DFT results

At the rVV10 level, AsP3Te6 [Pm, no. 6] (remark: doubtful: the cell and its end members may not have kept one structure) shows a mixing energy relative to As2Te3 and P2Te3 in the R-3m structure of -13.69 meV atom⁻¹.